Formula	Space group	Case	Theory	Remark	Substitution energy [eV]
Hg₄STe₃	R3m, no. 160	cadmium on the mercury site (site 4 of 4), 1/16 substitution	r2SCAN	-	-0.84
Ni-Au-In-Bi compound Ni₃AuInBi	P3m1, no. 156	lead on the indium site, 1/6 substitution	r2SCAN	-	1.00
calcium indium germanide Ca₃In₄Ge₂	P31m, no. 157	lead on the indium site (12-fold site), 1/12 substitution	MACE-MPA-0 (machine-learned potential)	-	0.28
Mg-Ti-Zn compound MgTiZn₂	P4/mmm, no. 123	indium on the zinc site, 1/16 substitution	PET-MAD-S 1.6 (machine-learned potential)	-	0.10
α-PbO2-type tin dioxide	Pbcn, no. 60	copper on the tin site, 1/16 substitution	HSE06	-	7.00
arsenic selenide (As₂Se₃)	C2/m, no. 12	sodium on the arsenic site (6-fold site), 1/12 substitution	optB88-vdW	doubtful: it includes the strain energy of another functional's geometry	-0.41
stannite Cu₂HgSnTe₄	-	phosphorus on the mercury site, 1/4 substitution	r2SCAN	-	2.16
Sc-Rh compound Sc₃Rh	Pnma, no. 62	titanium on the scandium site (12-fold site), 1/24 substitution	HSE06	-	0.65
barium bismuth oxide BaBi₂O₆	Fddd, no. 70	molybdenum on the bismuth site, 1/8 substitution	WC	doubtful: it includes the strain energy of another functional's geometry	-4.27
scandium vanadium aluminum oxide Sc₂VAlO₆	R3, no. 146	zinc on the aluminum site, 1/4 substitution	r2SCAN	doubtful	3.77
ClF₃K₂Pd	Amm2, no. 38	silver on the palladium site, 1/4 substitution	HSE06	-	1.22
Pt₂S₅SeTi	P3m1, no. 156	antimony on the selenium site, 1/4 substitution	r2SCAN+D3(BJ)	-	1.89
manganese diboride (MnB₂)	P6/mmm, no. 191	gallium on the boron site, 1/16 substitution	PET-OMat-S (machine-learned potential)	-	3.37
Ti-Pd-Zn compound Ti₄Pd₅Zn	P4/mmm, no. 123	lithium on the palladium site (site 3 of 3), 1/20 substitution	PET-OMat-S (machine-learned potential)	-	1.09
vanadium ruthenium cobalt silicide VRuCoSi₃	R3m, no. 160	copper on the ruthenium site, 1/4 substitution	PET-OMAD-S (machine-learned potential)	-	0.68
CCr₃N₅Ti₃	P3m1, no. 156	boron on the nitrogen site (site 1 of 5), 1/20 substitution	r2SCAN+rVV10	not the ground state	2.81
V2TaMoS8	P-6m2	Cl substituting for S (site 4 of 4), 1 in 24	rVV10	-	-0.59
Mo-Rh-Al compound MoRh₃Al₂	P4/mmm, no. 123	copper on the rhodium site (13-fold site), 1/12 substitution	WC	doubtful: it includes the strain energy of another functional's geometry	1.47
AgIn3Sn2S8	R3m	Pb substituting for Sn (6-fold site), 1 in 4	PET-OMAD-S (machine-learned potential)	-	0.11
La-Ag-Zn compound La₄Ag₃Zn	P4/mmm, no. 123	indium on the zinc site, 1/4 substitution	mBEEF	doubtful: it includes the strain energy of another functional's geometry	-0.51
Nb-V-Sn compound Nb₁₄VSn	P4/mmm, no. 123	zirconium on the niobium site (site 3 of 5), 1/28 substitution	PBEsol	-	0.16
CaIrO3-type magnesium metasilicate	-	chromium on the magnesium site, 1/12 substitution	PBEsol	-	4.00
Cr-Pd-Au compound CrPd₃Au₂	P2/m, no. 10	titanium on the chromium site, 1/4 substitution	PBEsol	-	-2.46
Cu₂MgSe₄Si	Pmn2₁, no. 31	antimony on the silicon site, 1/4 substitution	LDA	doubtful: it includes the strain energy of another functional's geometry	1.73